Simulation summary

* BaBi2 (space group P21/m), (001) surface, ending in Bi over Bi and, on the other side, ending in Ba over Bi: r2SCAN+rVV10 avg. surface energy γ_s 0.78 J/m2, mean surface stress (f_xx + f_yy)/2 (tension positive) -0.1 N/m
* Zr2Co12P7 (space group P-6), (11-20) face, outermost layer CoP, subsurface P and, on the other side, outermost layer Co, subsurface Zr2P, Co, CoP and CoP: DFT-r2SCAN avg. surface energy γ_s 2.42 J/m2, mean surface stress (f_xx + f_yy)/2 (tension positive) 1.2 N/m
* TmIr2 (space group Fd-3m), (100) face, outermost layer Tm, subsurface 2 Ir and, on the other side, outermost layer 2 Ir, subsurface Tm: DFT-r2SCAN avg. surface energy γ_s 2.29 J/m2, mean surface stress (f_xx + f_yy)/2 (tension positive) 2.5 N/m
* hafnium indium carbide MAX phase, (0001) face, outermost layer In, subsurface Hf and, on the other side, outermost layer Hf, subsurface C: DFT-r2SCAN avg. surface energy γ_s 1.85 J/m2, mean surface stress (f_xx + f_yy)/2 (tension positive) 2.9 N/m